intermetallic Ag₂RhIn [P4/mmm, #123] was studied in r²SCAN, where its ε″ (interband, 0.5 eV) equals 49, its ε″ (interband, 0.75 eV) equals 47, its ε″ (interband, 1 eV) equals 37, its ε″ (interband, 1.25 eV) equals 25, its ε″ (interband, 1.5 eV) equals 20 and its ε″ (interband, 2 eV) equals 14.
intermetallic BaCa₂Ag₉ [R3̄m, #166] was studied in r²SCAN, where its ε″ (interband, 0.5 eV) equals 134, its ε″ (interband, 0.75 eV) equals 73, its ε″ (interband, 1 eV) equals 35, its ε″ (interband, 1.25 eV) equals 22, its ε″ (interband, 1.5 eV) equals 12 and its ε″ (interband, 2 eV) equals 5.7.
Au4SiBi [Cmcm] was studied in r²SCAN, where its ε″ (interband, 3 eV) equals 12 and its ε″ (interband, 5 eV) equals 5.9.
manganese ruthenium iridium silicide (MnRuIrSi) [F4̄3m, #216] was studied in r²SCAN, where its ε″ (interband, 0.5 eV) equals 40, its ε″ (interband, 0.75 eV) equals 20, its ε″ (interband, 1 eV) equals 16, its ε″ (interband, 1.25 eV) equals 17, its ε″ (interband, 1.5 eV) equals 21 and its ε″ (interband, 2 eV) equals 24.
Zr2Rh3Ge [P63/mmc] was studied in r²SCAN, where its ε″ (interband, 0.5 eV) equals 73, its ε″ (interband, 0.75 eV) equals 46, its ε″ (interband, 1 eV) equals 34, its ε″ (interband, 1.25 eV) equals 46, its ε″ (interband, 1.5 eV) equals 40 and its ε″ (interband, 2 eV) equals 27.
Within r²SCAN, Ag12Au3In [P4/mmm] is found to have an ε″ (interband, 0.5 eV) of 103, an ε″ (interband, 0.75 eV) of 35, an ε″ (interband, 1 eV) of 17, an ε″ (interband, 1.25 eV) of 8.4, an ε″ (interband, 1.5 eV) of 5.0 and an ε″ (interband, 2 eV) of 3.8.
Within r²SCAN, lanthanum ruthenium boride (LaRu₄B₄) [P4₂/n, #86] is found to have an ε″ (interband, 0.5 eV) of 28, an ε″ (interband, 0.75 eV) of 21, an ε″ (interband, 1 eV) of 30, an ε″ (interband, 1.25 eV) of 28, an ε″ (interband, 1.5 eV) of 22 and an ε″ (interband, 2 eV) of 24.
Within r²SCAN, CrMnCoSi [F-43m] is found to have an ε″ (interband, 0.5 eV) of 3.0, an ε″ (interband, 0.75 eV) of 40, an ε″ (interband, 1 eV) of 32, an ε″ (interband, 1.25 eV) of 29, an ε″ (interband, 1.5 eV) of 21 and an ε″ (interband, 2 eV) of 20.
Mg4SnBi [C2/m] was studied in r²SCAN, where its ε″ (interband, 3 eV) equals 26 and its ε″ (interband, 5 eV) equals 4.6.
Within r²SCAN, intermetallic Zr₇Zn [P4/mmm, #123] is found to have an ε″ (interband, 0.5 eV) of 107, an ε″ (interband, 0.75 eV) of 67, an ε″ (interband, 1 eV) of 53, an ε″ (interband, 1.25 eV) of 45, an ε″ (interband, 1.5 eV) of 36 and an ε″ (interband, 2 eV) of 22.
Within r²SCAN, Hf5PdSb3 [P63/mcm] is found to have an ε″ (interband, 3 eV) of 13 and an ε″ (interband, 5 eV) of 12.
Within r²SCAN, intermetallic La₃YPt₈ [R3m, #160] is found to have an ε″ (interband, 3 eV) of 18 and an ε″ (interband, 5 eV) of 9.1.
Within r²SCAN, intermetallic TiTa₄Mo [C2/m, #12] is found to have an ε″ (interband, 0.5 eV) of 83, an ε″ (interband, 0.75 eV) of 41, an ε″ (interband, 1 eV) of 29, an ε″ (interband, 1.25 eV) of 25, an ε″ (interband, 1.5 eV) of 19 and an ε″ (interband, 2 eV) of 14.
intermetallic Hf₂ZrPt₉ [P4/mmm, #123] was studied in r²SCAN, where its ε″ (interband, 0.5 eV) equals 0.41, its ε″ (interband, 0.75 eV) equals 1.3, its ε″ (interband, 1 eV) equals 5.9, its ε″ (interband, 1.25 eV) equals 15, its ε″ (interband, 1.5 eV) equals 25 and its ε″ (interband, 2 eV) equals 37.
N2 P3 Th4 [C2/m, #12] was studied in r²SCAN, where its ε″ (interband, 0.5 eV) equals 3.6, its ε″ (interband, 0.75 eV) equals 6.9, its ε″ (interband, 1 eV) equals 7.0, its ε″ (interband, 1.25 eV) equals 4.3, its ε″ (interband, 1.5 eV) equals 3.7 and its ε″ (interband, 2 eV) equals 5.9.
intermetallic RbNaHg₄ [P6/mmm, #191] was studied in r²SCAN, where its ε″ (interband, 3 eV) equals 11 and its ε″ (interband, 5 eV) equals 2.9.
Within r2SCAN+rVV10, silver bismuth tin selenide (AgBiSn₂Se₄) [P2/m, #10] is found to have an ε″ (interband, 0.5 eV) of 12, an ε″ (interband, 0.75 eV) of 18, an ε″ (interband, 1 eV) of 32, an ε″ (interband, 1.25 eV) of 33, an ε″ (interband, 1.5 eV) of 39 and an ε″ (interband, 2 eV) of 29.
tin germanide (Sn₃Ge) [P4̄m2, #115] was studied in r²SCAN, where its ε″ (interband, 0.5 eV) equals 5.0, its ε″ (interband, 0.75 eV) equals 7.7, its ε″ (interband, 1 eV) equals 12, its ε″ (interband, 1.25 eV) equals 18, its ε″ (interband, 1.5 eV) equals 16 and its ε″ (interband, 2 eV) equals 14.
Within r²SCAN, niobium silicide (NbSi) [Pnma, #62] is found to have an ε″ (interband, 0.5 eV) of 46, an ε″ (interband, 0.75 eV) of 42, an ε″ (interband, 1 eV) of 32, an ε″ (interband, 1.25 eV) of 33, an ε″ (interband, 1.5 eV) of 26 and an ε″ (interband, 2 eV) of 20.
Within r²SCAN, scandium iridium silicide (Sc₃Ir₇Si₄) [C2/m, #12] is found to have an ε″ (interband, 0.5 eV) of 60, an ε″ (interband, 0.75 eV) of 41, an ε″ (interband, 1 eV) of 36, an ε″ (interband, 1.25 eV) of 30, an ε″ (interband, 1.5 eV) of 26 and an ε″ (interband, 2 eV) of 20.
Within r²SCAN, C15b LaMgNi₄ is found to have an ε″ (interband, 0.5 eV) of 61, an ε″ (interband, 0.75 eV) of 59, an ε″ (interband, 1 eV) of 52, an ε″ (interband, 1.25 eV) of 30, an ε″ (interband, 1.5 eV) of 28 and an ε″ (interband, 2 eV) of 18.
Within r²SCAN, Mo2Zn9Ga3 [P-3m1] is found to have an ε″ (interband, 3 eV) of 24 and an ε″ (interband, 5 eV) of 12.
Within r²SCAN, SrCuZnAl [R3m] is found to have an ε″ (interband, 0.5 eV) of 50, an ε″ (interband, 0.75 eV) of 15, an ε″ (interband, 1 eV) of 21, an ε″ (interband, 1.25 eV) of 19, an ε″ (interband, 1.5 eV) of 15 and an ε″ (interband, 2 eV) of 7.8.
Within r²SCAN, hafnium zinc arsenide (Hf₆ZnAs₂) [P6̄2m, #189] is found to have an ε″ (interband, 0.5 eV) of 44, an ε″ (interband, 0.75 eV) of 26, an ε″ (interband, 1 eV) of 23, an ε″ (interband, 1.25 eV) of 22, an ε″ (interband, 1.5 eV) of 25 and an ε″ (interband, 2 eV) of 25.
CaLaPt8B2 [P6/mmm] was studied in r²SCAN, where its ε″ (interband, 0.5 eV) equals 52, its ε″ (interband, 0.75 eV) equals 33, its ε″ (interband, 1 eV) equals 37, its ε″ (interband, 1.25 eV) equals 42, its ε″ (interband, 1.5 eV) equals 29 and its ε″ (interband, 2 eV) equals 24.
intermetallic WRh₆Pt₂ [C2/m, #12] was studied in r²SCAN, where its ε″ (interband, 3 eV) equals 22 and its ε″ (interband, 5 eV) equals 5.4.
intermetallic AcPd₄Al [Cmmm, #65] was studied in r²SCAN, where its ε″ (interband, 3 eV) equals 9.8 and its ε″ (interband, 5 eV) equals 5.7.
Within r²SCAN, intermetallic Mg₃Zn₄Al₂ [C2/m, #12] is found to have an ε″ (interband, 3 eV) of 11 and an ε″ (interband, 5 eV) of 1.9.
palladium tin telluride (Pd₁₄SnTe) [P4/mmm, #123] was studied in r²SCAN, where its ε″ (interband, 3 eV) equals 11 and its ε″ (interband, 5 eV) equals 5.6.
intermetallic TiPd [P4/mmm, #123] was studied in r²SCAN, where its ε″ (interband, 3 eV) equals 12 and its ε″ (interband, 5 eV) equals 11.
intermetallic Ca₄IrGa₃ [Pmm2, #25] was studied in r²SCAN, where its ε″ (interband, 3 eV) equals 9.8 and its ε″ (interband, 5 eV) equals 4.4.
Within r²SCAN, intermetallic FeNi₄Pt [Cmmm, #65] is found to have an ε″ (interband, 3 eV) of 15 and an ε″ (interband, 5 eV) of 5.4.